We ran GGA-PBE on CdCu2O3 (space group P3m1) and found that its density is 5.986 g/cm³, its mean distance to the nearest neighbour is 2.005 Å, its lattice constant a is 3.339 Å, its lattice constant c is 8.261 Å and its mean distance from the Cu site to its 4 nearest neighbours is 1.992 Å. We ran PBE+D3(BJ) on monoclinic ordered InSbSe₀.₅Te₂.₅ (space group Cm) (fixed Bi₂Sb₂SeTe₅ cell) (remark: doubtful) and found that its density of states within about 0.2 eV of the Fermi level is 0.170 states/eV per atom. When Zr₂CIn MAX phase (space group P6₃/mmc) is calculated with GGA-PBEsol, the density is 7.166 g/cm³, the mean distance to the nearest neighbour is 2.500 Å, the lattice constant a is 3.330 Å, the lattice constant c is 14.93 Å and the mean distance from the In site to its 12 nearest neighbours is 3.242 Å. Experiment gives it a density of 7.1 g/cm³ (theoretical density from lattice parameters) and a = 3.34, c = 14.91 Å (MAX phase). When orthorhombic CoAgCu (space group Imm2) (under 6 GPa) is calculated with r²SCAN, the net moment is 0.58 μB/atom. When cubic ordered CsIn₀.₅Al₀.₅Cl₃ (space group Fm3̄m) (fixed Cs₂InAlBr₆ cell) is calculated with HSE06@PBE, the calculated smallest direct gap is 4.508 eV. We ran r²SCAN on rhombohedral In₂NP (space group R3m) (fixed In₂NAs cell) and found that its calculated band gap is 0.00 eV. We ran GGA-PBE on a 2D form of InGaSe₃ (uniaxially strained in-plane by +2%, normal to a shortest lattice vector, remaining dimensions unchanged) and found that its mean distance to the nearest neighbour is 2.529 Å, its height between the outermost atoms is 6.494 Å, its shortest distance from Ga to its first shell of neighbours is 2.362 Å and its longest distance from Ga to its first shell of neighbours is 2.574 Å. When a sheet of GeSb2SeTe3 (-2.4% biaxial strain in its plane) is calculated with GGA-PBEsol (remark: doubtful), the ionization energy is 4.74 eV.